Relaxed structures from a DFT study of the reaction SiH3N(CH3)2* → N(CH3)2* + SiH3* on Ru/Si-terminated CsCl-type RuSi(110) precovered with 3.1 PF3 per nm²

They can include metastable forms and reference structures, such as a clean host or a free molecule. Learned potentials proposed many of the starting structures, and made any amorphous part.

A slab (F9P3Ru32Si32), relaxed in rev-vdW-DF2 with the first 32 atoms held:
76
Lattice="10.1525 0 0 -3.3842 9.5719 0 0 0 25" pbc="T T F"
Ru 0.846 1.196 6
Si 3.384 1.196 6
Ru 5.922 1.196 6
Si 8.46 1.196 6
Si 0 3.59 6
Ru 2.538 3.59 6
Si 5.076 3.59 6
Ru 7.614 3.59 6
Ru -0.846 5.982 6
Si 1.692 5.982 6
Ru 4.23 5.982 6
Si 6.768 5.982 6
Si -1.692 8.375 6
Ru 0.846 8.375 6
Si 3.384 8.375 6
Ru 5.922 8.375 6
Si 0 0 8.072
Ru 2.538 0 8.072
Si 5.076 0 8.072
Ru 7.614 0 8.072
Ru -0.846 2.393 8.072
Si 1.692 2.393 8.072
Ru 4.23 2.393 8.072
Si 6.768 2.393 8.072
Si -1.692 4.786 8.072
Ru 0.846 4.786 8.072
Si 3.384 4.786 8.072
Ru 5.922 4.786 8.072
Ru -2.538 7.179 8.072
Si 0 7.179 8.072
Ru 2.538 7.179 8.072
Si 5.076 7.179 8.072
Ru 0.852 1.192 10.088
Ru 5.98 1.163 10.131
Ru 2.486 3.634 10.132
Ru 7.558 3.63 10.147
Ru -0.794 5.939 10.131
Ru 4.288 5.941 10.148
Ru 0.841 8.38 10.089
Ru 5.863 8.411 10.132
Si 3.381 1.192 10.167
Si 8.479 1.217 10.166
Si -0.011 3.567 10.165
Si 5.059 3.564 10.177
Si 1.704 6.007 10.167
Si 6.786 6.007 10.174
Si -1.689 8.379 10.165
Si 3.366 8.358 10.166
Ru -0.835 2.394 12.107
Ru 4.21 2.37 12.095
Ru -2.523 7.205 12.092
Ru 2.54 7.186 12.109
Ru -0.846 9.569 12.126
Si 6.743 2.379 12.215
Si -1.692 4.806 12.215
Si 3.379 4.759 12.214
Si 5.093 7.185 12.213
Si 0.026 0 12.271
Ru 7.617 0.009 12.332
Si 1.696 2.361 12.267
Ru 0.844 4.793 12.333
Si -0.008 7.203 12.272
Si 1.662 9.566 12.27
Ru 5.928 4.784 12.363
P 7.655 0.04 14.549
P 0.878 4.796 14.55
P 5.914 4.817 14.58
F 8.507 1.151 15.28
F 1.707 3.709 15.338
F 6.811 5.863 15.345
F 1.431 6.067 15.307
F 4.826 8.365 15.346
F 6.32 0.224 15.368
F 6.35 3.531 15.387
F -0.473 4.641 15.355
F 4.564 5.093 15.354
